Computed values

Crystal	Space group	Case	Theory	Mean atomic volume [Å³ per atom]
Ca3SiS	P3m1	at 2 GPa	r2SCAN meta-GGA	26.3